Calculations on an O atom (bonded to 3 In at 2.09 to 2.18 Å) in In-Ga-Zn oxide (amorphous, 3:1:2 metal atomic ratio) (melt-quench model no. 5, without defects) with r²SCAN (remark: such values missed their lab check; a learned potential made the glass) yield a ¹⁷O C_Q of 3.34 MHz and an asymmetry η_Q of the quadrupole coupling tensor of 0.47.

With ωB97X-D3(BJ), we obtain for the gas-phase ligand exchange SiH3N(CH3)2 + AlH(CH3)2 → SiH4 + Al(N(CH3)2)(CH3)2 an entropy of activation at 298 K with respect to the free reactants (singlet channel, 1 bar standard state) of -200.7 J/(mol K) and a zero-point energy correction to the activation enthalpy from separated reactants (singlet pathway) of 12.2 kJ mol⁻¹.

With HSE, we obtain for a Re dopant on a Si site in zinc-blende SiGe [F-43m] (ordered alloy, total magnetic moment 1 μB for q = 0 and 0 μB for q = -1) (remark: such energies were too low in their lab check) an E_em for electron capture at q = 0 (vertical, if radiative) of 0.60 eV, a vertical photoionization energy for electron emission from charge state -1 of 0.69 eV, an E_em for hole capture at q = -1 (vertical, if radiative) of 0.40 eV and a vertical photoionization energy for hole emission from charge state 0 of 0.49 eV.

With ωB97M-V//ωB97X-D3(BJ), we obtain for the capture of a free electron by vapor-phase RhH(PF3)4 with dissociation to RhH(PF3)3⁻ + PF3 (remark: not checked against measurements) a thermochemical reaction threshold ΔE(0 K) of -0.65 eV.